rev-vdW-DF2 gives Ir substituting for one Rh atom in the first layer of the Rh(100) surface a perpendicular height of iridium measured from the outermost atoms of the clean surface of -0.03 Å, a displacement Δr of Ir from its nominal lattice site of 0.03 Å, a distance between Ir and the closest Rh atom of 2.63 Å, an AIM atomic charge q_Ir of -0.16 e and a max. host atom displacement of 0.03 Å.